Computed values

[PET-OMat-S+D3(BJ) (machine-learned potential)] Bi2Sb2S3Te3 (space group Pm), free-standing 2D crystal, 1-layer: heat of formation = -0.21 eV/atom
[PET-OMat-S (machine-learned potential)] Co3NiCu4 intermetallic (space group Amm2), neutral V_{Cu} (next to 4 Co, 6 Cu and 2 Ni), 32-atom supercell, elemental reference states: ΔE_f = 1.31 eV